Computed values

bare Co(0001) surface, (cyclopentadienyl)tris(dimethylamido)hafnium adsorbed, 0.84 nm² cell, gas at 10 Pa by transition-state theory on optB88-vdW//r2SCAN+rVV10 (remark: not checked against measurements; crowded by its periodic images) → log10 of the equilibrium fractional coverage of the molecular (non-dissociated) precursor state at 250 °C, ignoring its reactions -3.3
low-density non-crystalline InGaZnO4 (mass density 5.24 g/cm³), Ga atom (bonded to 4 O at 1.82 to 1.87 Å), defect-free, quenched sample 1 by r2SCAN with semicore states (remark: such values missed their lab check; a learned potential made the glass) → ⁷¹Ga QCC (C_Q) 13.9 MHz
a-InGaZnO (In:Ga:Zn = 2:2:1), H atom (of a hydroxyl; nearest O at 1.021 and 1.49 Å; its O has In at 2.20 Å (which has 5 O), In at 2.32 Å (4 O), In at 2.33 Å (6 O)) at interstitial H (charge -1; as a hydroxyl; nearest metals In at 2.5 Å, In at 2.7 Å, Ga at 2.8 Å, In at 2.8 Å and In at 2.9 Å) by HSE06 on r2SCAN geometries (remark: such values missed their lab check, which had only other elements; a learned potential made the glass; metals trap two of the electrons, and in HSE06 such forms are almost never as stable as charge +1) → ²H quadrupole coupling constant C_Q 0.149 MHz, electric field gradient asymmetry parameter 0.10
bare (0001) surface of α-Al2O3, surface O atom (bonded to 2 Al, and to Si of the adsorbate; 0.2 Å above the adsorbate-free surface's top heavy atom) beside reacted SiH3(NiPr2) (split into C6H16NSi (on Al and O) and H (on Al)), coverage 0.73 per nm² by r2SCAN+rVV10 (remark: other products may be lower) → shortest O-Al bond distance 1.85 Å, max. O-Al bond distance 1.97 Å, interatomic distance of the O-Si bond (substrate to adsorbate) 1.68 Å
monoclinic zirconium oxide, In_{Zr}, charge -1, no free-carrier scattering, 1e20 defects/cm³ by HSE06 (partly with r2SCAN force constants) + T-matrix and Boltzmann transport (remark: the same calculation in r2SCAN missed its lab check on dopants that give free carriers; the defect's scattering is probably a little low; the host's anharmonic force constants fit less well than usual) → average inverse phonon lifetime due to defects at 1.5 THz 0.80 ns⁻¹, average inverse phonon lifetime due to defects at 2 THz 2.7 ns⁻¹, average inverse phonon lifetime due to defects at 3 THz 23 ns⁻¹, average inverse phonon lifetime due to defects at 4 THz 53 ns⁻¹, average inverse phonon lifetime due to defects at 6 THz 47 ns⁻¹, average inverse phonon lifetime due to defects at 8 THz 62 ns⁻¹
gas-phase ion-pair formation e⁻ + IrCp(C2H4)(CO) → Ir(C2H4)(CO)⁺ + Cp⁻ + e⁻ by ωB97M-V//ωB97X-D3(BJ) (remark: not checked against measurements) → thermochemical threshold E_th(0 K) 10.06 eV
bare W(110) surface, bis(ethylbenzene)molybdenum adsorbed, 1.13 nm² cell by RPBE//r2SCAN+rVV10 (remark: not checked against measurements; a lower, reacted state exists; a structure isn't fully relaxed; crowded by its periodic images; the adsorbed molecule has a nearly broken bond) → ΔE_ads for the molecularly adsorbed state (negative = stable) -1.05 eV
gaseous MoOS2⁻, doublet, anion of: oxodisulfidomolybdenum by ωB97X-D3(BJ) → harmonic wavenumber of normal mode 1 of 6 in order of increasing frequency 46 cm⁻¹, harmonic wavenumber of normal mode 2 of 6 in order of increasing frequency 159 cm⁻¹, harmonic wavenumber of normal mode 3 of 6 in order of increasing frequency 263 cm⁻¹, harmonic wavenumber of normal mode 4 of 6 in order of increasing frequency 515 cm⁻¹, harmonic wavenumber of normal mode 5 of 6 in order of increasing frequency 571 cm⁻¹, harmonic wavenumber of normal mode 6 of 6 in order of increasing frequency 997 cm⁻¹